{"formula": "Zr3IrRhAuZn3", "sg": "P3", "case": "neutral Rh-on-Zr antisite (Rh_Zr), 27-atom simulation cell", "xc": "r²SCAN", "average displacement of first-nearest-neighbor atoms away from the defect site [angstrom]": -0.096, "largest host-atom relaxation distance [angstrom]": 0.421}
{"formula": "CdZn2S2Se", "sg": "R3m", "case": "(11-20) surface, 9.8 Å film", "xc": "PBEsol", "surface energy [J/m^2]": 0.3}
{"formula": "intermetallic La4RhPd", "sg": "P4/mcc", "xc": "r²SCAN", "cell volume per atom [Å³/atom]": 29}
{"formula": "intermetallic VW8Mo4", "sg": "R-3m", "case": "(10-11) facet, 7.6 Å thick film", "xc": "r²SCAN", "electronic density of states near the Fermi level (within about 0.2 eV) [states/eV per atom]": 0.815}